Computed values

Crystal & Case & Functional & Remark & Result \\
\hline
amorphous InZnO_x (In/Zn = 1/2) & O atom (bonded to 2 In and 2 Zn; 3.48 Å from the defect) at interstitial H (charge +1; as a hydroxyl; nearest metals Zn at 2.3 Å, Zn at 2.4 Å, Zn at 2.5 Å, In at 2.6 Å and Zn at 2.7 Å) & LAK on r²SCAN geometries & such values missed their lab check; a learned potential made the glass; includes a lasting rearrangement of the glass; the sign means little, as η is near 1 & C_Q(¹⁷O) 1.32 MHz \\
amorphous InGaO_x (In/Ga = 1/1) & O atom (bonded to 2 In and 2 Ga at 1.89 to 2.30 Å), quenched, defect-free, sample ID 6 & r2SCAN & such values missed their lab check; a learned potential made the glass & C_Q(¹⁷O) -3.34 MHz; EFG asymmetry parameter η 0.69 \\
amorphous In-Ga-Zn-O (In:Ga:Zn = 1:4:1) & O atom (bonded to 2 In, 1 Ga and 1 Zn; 3.89 Å from the defect) at an O vacancy holding one H (charge -1; as H on metal; the missing O was bonded to 3 Ga and 1 Zn; nearest metals Ga at 1.5 Å, Ga at 1.8 Å, Zn at 2.2 Å, Ga at 2.4 Å and Zn at 3.4 Å) & HSE06 on r²SCAN geometries & such values missed their lab check; a learned potential made the glass; it may ionize in a larger cell; metals trap two of the electrons, and in HSE06 such forms are almost never as stable as charge +1 & C_Q(¹⁷O) 3.78 MHz \\
amorphous In-Ga-Zn-O (In:Ga:Zn = 1:2:1) & O atom (bonded to 1 In, 2 Ga and 1 Zn; 3.28 Å from the defect) at an O vacancy (charge 0; the missing O was bonded to 2 In, 1 Ga and 1 Zn; nearest metals Zn at 1.7 Å, In at 2.1 Å, In at 2.1 Å, Ga at 2.5 Å and In at 3.3 Å) & HSE06 on r²SCAN geometries & such values missed their lab check; a learned potential made the glass & C_Q(¹⁷O) -2.31 MHz \\
amorphous InZnO_x (In/Zn = 2/1) & O atom (bonded to 3 In and 1 Zn; 3.05 Å from the defect) at interstitial H (charge -1; as a hydroxyl; nearest metals In at 2.4 Å, In at 2.5 Å, In at 2.6 Å, Zn at 2.6 Å and In at 2.9 Å) & r2SCAN & such values missed their lab check; a learned potential made the glass; the structure isn't a minimum in HSE06; it may ionize in a larger cell; metals trap two of the electrons, and in HSE06 such forms are almost never as stable as charge +1; includes a lasting rearrangement of the glass & C_Q(¹⁷O) 2.64 MHz; EFG asymmetry parameter η 0.34 \\
amorphous In-Ga-Zn-O (In:Ga:Zn = 4:1:1) & O atom (bonded to 3 In; 3.97 Å from the defect) at interstitial H (charge -1; as H on metal; nearest metals Ga at 1.6 Å, In at 2.0 Å, In at 3.1 Å, In at 3.3 Å and In at 3.4 Å) & r2SCAN & such values missed their lab check; a learned potential made the glass; usually not the lowest form at this charge; includes a lasting rearrangement of the glass & C_Q(¹⁷O) 4.60 MHz; EFG asymmetry parameter η 0.18 \\
amorphous In-Ga-Zn-O (In:Ga:Zn = 3:1:1) & O atom (neighbours Ga at 1.84 Å (which has 4 O), In at 2.12 Å (5 O), In at 2.13 Å (6 O), In at 2.47 Å (6 O); 2.4 Å from the defect) at an O vacancy holding one H (charge +1; as H on metal; the missing O was bonded to 3 In; nearest metals In at 2.0 Å, In at 2.1 Å, In at 2.3 Å, Zn at 2.8 Å and Ga at 3.3 Å) & LAK on r²SCAN geometries & such values missed their lab check; a learned potential made the glass; includes a lasting rearrangement of the glass; the sign means little, as η is near 1 & C_Q(¹⁷O) -1.96 MHz; EFG asymmetry parameter η 0.95 \\
amorphous InGaO_x (In/Ga = 1/2) & O atom (bonded to 1 In and 2 Ga; 3.84 Å from the defect) (the lower in coupling of 2 such) at an O vacancy (charge +2; the missing O was bonded to 1 In and 2 Ga; nearest metals Ga at 2.0 Å, Ga at 2.1 Å, In at 2.2 Å, Ga at 3.3 Å and Ga at 3.5 Å) & LAK on r²SCAN geometries & such values missed their lab check; a learned potential made the glass; the sign means little, as η is near 1 & C_Q(¹⁷O) -2.33 MHz \\